KHBr$_2$(100) slab (space group I4/mcm), 3.6 Å thick film
functional: HISS+SOC
calculated band gap: 6.2 eV

MgNi3 (space group P-4m2), neutral Ni vacancy (12-fold site), 24-atom cell
functional: DFT-PBEsol
density of states within about 0.4 eV of the Fermi level: 1.237 states/eV per atom

MgCo$_2$BiO$_6$ (space group R3), neutral V$_\text{Bi}$ center, vs. pure elements, 40 atoms/cell
functional: DFT-r2SCAN
defect formation energy: 4.5 eV

VRuPtNi (space group Pmmm), Ti$_\text{V}$ center, sublattice concentration 1/8
functional: DFT-PBEsol
density of states within about 0.4 eV of the Fermi level: 0.902 states/eV per atom